DFT results

crystal, theory, remark, result
reaction Mo(C6H6)* → Mo(cyclo[CCHCHCHCHCH])* + H* on Mo(111), harmonic transition-state theory on rev-vdW-DF2, this method missed its lab check on barriers, "log10 kf(200 °C) in s⁻¹ 5.8; log10 kf(300 °C) in s⁻¹ 6.9; log10 kf(400 °C) in s⁻¹ 7.8; log10 of the reverse rate constant in s⁻¹ at 300 °C, per site at unit coverages 4.6"
CH3NH2* → CH3* + NH2* on Ru(10-15), harmonic transition-state theory on rev-vdW-DF2, this method missed its lab check on barriers, "log10 kf(200 °C) in s⁻¹ -3.8; log10 kf(300 °C) in s⁻¹ -0.8; log10 kf(400 °C) in s⁻¹ 1.2; log10 of the reverse rate constant in s⁻¹ at 300 °C, per site at unit coverages -10.1; log10 of the reactive sticking coefficient at 300 °C -4.1"